Calculated properties

GeH$_{2}$ClI [Pna2$_{1}$] (at a pressure of 2 GPa) was studied in LDA, where its computed band gap equals 3.20 eV.
Mg$_{2}$GeTe$_{4}$ [I$\bar{4}$2m] was studied in HSE06, where its computed band gap equals 1.78 eV.
H8N2ClF [F-43m] was studied in HSE06, where its computed band gap equals 7.09 eV.
In experiments on unstrained ZnGeAs2 (chalcopyrite, I-42d), the band gap is 1.15 eV (300 K). Within PBEsol, chalcopyrite ZnGeAs$_{2}$ (biaxially strained by +2% in the (100) plane) is found to have a computed band gap of 0.00 eV.
Ag$_{2}$HgGeS$_{4}$ [I$\bar{4}$2m] was studied in GW (G₀W₀@HSE06), where its computed band gap equals 1.42 eV.
Ni2AgCuAl6 [P3m1] (+1.5% shear strain between [0001] and [11-20]) was studied in PBEsol, where its computed band gap equals 0.00 eV.
BaSrScRuO$_{6}$ [F$\bar{4}$3m] was studied in BLYP (remark: not the ground state), where its computed band gap equals 0.00 eV.
Within r2SCAN, CuMoO4 [C2/c] is found to have a computed band gap of 0.42 eV.
Within r2SCAN, Nb$_{4}$W$_{5}$ [P$\bar{3}$m1] is found to have a computed band gap of 0.00 eV.
Within r2SCAN, TiTaCo [Fmmm] (biaxially strained by +3% in the (010) plane) is found to have a computed band gap of 0.00 eV.
Within DD-PBE0, SbF$_{5}$ [I4/m] is found to have a computed band gap of 9.12 eV.
Within r²SCAN0, LaLu$_{2}$TaO$_{7}$ [Cmcm] (biaxially strained by +1.5% in the (001) plane) is found to have a computed band gap of 6.19 eV.
In the lab, unstrained BaO (cubic, Fm-3m) shows a band gap of 3.8 eV (300 K). Within r²SCAN+rVV10, NiAs-type BaO [P63/mmc] (-2.4% biaxial strain in the (11-20) plane, other dimensions held) is found to have a computed band gap of 2.81 eV.
Within SCAN, CdZn4S3Te2 [Imm2] is found to have a computed band gap of 1.00 eV.
Within DD-RSH-CAM, Li$_{2}$TaBiO$_{6}$ [R3] (under +4.5% shear between [0001] and [11$\bar{2}$0]) is found to have a computed band gap of 3.62 eV.
Within r²SCAN+D3(BJ), TeSeO4 [Pmm2] is found to have a computed band gap of 1.79 eV.
Within HSE06+D3, C$_{22}$H$_{24}$S$_{2}$ [P$\bar{1}$] (at a pressure of 3 GPa) is found to have a computed band gap of 3.18 eV.
Au$_{2}$AlGaSe$_{4}$ [I$\bar{4}$] was studied in HSE06, where its computed band gap equals 0.76 eV.
Within PBE0@PBE, ordered Ga$_{0.5}$Al$_{0.5}$N [Cm] is found to have a computed band gap of 4.93 eV.
Within DSH, NaCl$_{3}$ [R$\bar{3}$m] (+1% axial strain in the [1$\bar{1}$00] direction) is found to have a computed band gap of 5.36 eV.
Within WC, Cs$_{2}$YScSe$_{4}$ [P$\bar{3}$m1] (biaxially strained by +1.2% in the (11$\bar{2}$0) plane) is found to have a computed band gap of 1.47 eV.
SnTe3 [P4/mmm] was studied in HSE12s, where its computed band gap equals 0.00 eV.
CeLi2In [Fm-3m] was studied in r2SCAN, where its computed band gap equals 0.00 eV.
Sr3Sb2O8 [R-3m] was studied in PBE0, where its computed band gap equals 5.22 eV.
Mo$_{10}$B$_{4}$AsP [I422] (-2% axial strain in the [100] direction) was studied in r²SCAN+D3(BJ), where its computed band gap equals 0.00 eV.
Within HSE03, Ba$_{6}$MgAg [I4/mmm] is found to have a computed band gap of 0.00 eV.
Within WC, Cd$_{8}$S$_{6}$TeSe [Pm] (at the lattice parameters of Hg$_{8}$S$_{6}$TeSe) is found to have a computed band gap of 0.82 eV.
Cd$_{3}$Be$_{3}$SSe$_{5}$ [Cm] was studied in GW (G₀W₀@r²SCAN), where its computed band gap equals 2.72 eV.
matlockite-type CaFCl (biaxially strained by +2.4% in the (001) plane) was studied in evGW@r²SCAN, where its computed band gap equals 10.08 eV.
Ti2Cu3 [P4/nmm] (+3.6% biaxial strain in the (001) plane, other dimensions held) was studied in r2SCAN, where its computed band gap equals 0.00 eV.
Within WC, WMo$_{2}$TaO$_{8}$ [P2/m] (under +2.25% shear between [100] and [001]) is found to have a computed band gap of 0.00 eV.
Within optB86b-vdW, W$_{2}$TiSiC$_{4}$ [P3m1] is found to have a computed band gap of 0.00 eV.